DFT results

Task: estimate the vdW-DF-C09 result for Hf<sub>2</sub>TaS<sub>2</sub>Se<sub>4</sub> (P3m1) (under uniaxial strain of -1.6% in the [0001] direction).
Answer: density of states within about 0.2 eV of the Fermi level 0.310 states/eV per atom

Task: estimate the DFT (LDA) result for Mg<sub>2</sub>Ir<sub>3</sub>Ga (R-3m).
Answer: density of states within about 0.2 eV of the Fermi level 0.925 states/eV per atom

Task: estimate the DFT-r2SCAN result for Cu2ZnPbTe4 (Aem2) (on the lattice of Cu2ZnGeTe4).
Answer: mean distance to the nearest neighbour 2.557 Å and mean distance from the Pb site to its 4 nearest neighbours 2.915 Å

Task: estimate the DFT-PBEsol result for Ga<sub>6</sub>AlAsSb<sub>6</sub> (R3m).
Answer: volume 27.8 Å³ per atom

Q: What does PET-OMat-S (machine-learned potential) give for Y<sub>2</sub>VCo<sub>2</sub> (Immm)?
A: The energy of formation is -0.17 eV per atom.

Task: estimate the PBEsol+D3(BJ) result for BaAu (Pnma) (under uniaxial strain of +1.5% in the [010] direction).
Answer: density of states within about 0.2 eV of the Fermi level 0.635 states/eV per atom

Q: What does DFT (LDA) give for Cu3Au-type PdCu<sub>3</sub> (under uniaxial strain of +0.75% in the [110] direction) (remark: doubtful: the k-mesh, or the interpolation on it, may be too coarse)?
A: The density of states within about 0.2 eV of the Fermi level is 0.390 states/eV per atom and the mean Fermi velocity is 6.770 10⁵ m/s.

Task: estimate the SCAN+rVV10 result for PbAs (C2/m).
Answer: density of states within about 0.4 eV of the Fermi level 0.195 states/eV per atom

Q: What does DFT-PBEsol give for CdZn<sub>4</sub>SeTe<sub>4</sub> (Imm2)?
A: The elastic Debye temperature is 216.4 K and the hole mass (harmonic mean over directions) is 0.187 m_e.

Q: What does r2SCAN+D3(BJ) give for VNbO<sub>5</sub> (P4/nmm)?
A: The onset of strong absorption (10 per μm) is 2.838 eV, the reflectance at 589 nm is 20.63 %, the refractive index at 589 nm is 2.664, the extinction coefficient at 589 nm is 0.014, the refractive index at 193 nm is 2.028 and the extinction coefficient at 193 nm is 1.228.

Task: estimate the rev-vdW-DF2 result for Sb<sub>2</sub>SSe<sub>2</sub> (C2/m) (at p = 0.5 GPa) (remark: doubtful).
Answer: hole mass (harmonic mean over directions) 0.337 m_e

Task: estimate the GW (G0W0 from r2SCAN) result for HRhS2 (Pmn21).
Answer: calculated band gap 1.15 eV

Q: What does DFT-HSE06 give for ZrNbSnS<sub>6</sub> (P3m1) (remark: doubtful: it includes the strain energy of another functional's geometry)?
A: The energy of formation is -1.03 eV per atom.

Q: What does DFT-PBEsol give for Ba2LaSbO6 (R-3) (-0.5% biaxial strain in the (0001) plane) (remark: without LO-TO splitting)?
A: The top optical phonon is 714 cm⁻¹.

Q: What does DFT-r2SCAN give for V<sub>2</sub>W<sub>4</sub>C<sub>3</sub>N<sub>3</sub> (P3m1)?
A: The density of states within about 0.4 eV of the Fermi level is 0.284 states/eV per atom, the shear modulus (Hill average) is 249.5 GPa, the Young's modulus (Hill average) is 610.5 GPa, the elastic constant C11 is 687.5 GPa, the elastic constant C12 is 195.4 GPa and the elastic constant C13 is 176.8 GPa.

Q: What does MACE-MPA-0 (machine-learned potential) give for CSi<sub>3</sub> (P-4m2) (remark: doubtful: it relaxed to a cell whose proportions differ from the given one's by over 8%)?
A: The elastic constant C44 is 60.23 GPa, the Poisson's ratio (Hill average) is 0.309, the Vickers hardness (empirical estimate) is 7.309 GPa, the longitudinal speed of sound in a polycrystal is 7.946 km/s, the transverse speed of sound in a polycrystal is 4.181 km/s and the elastic Debye temperature is 571.7 K.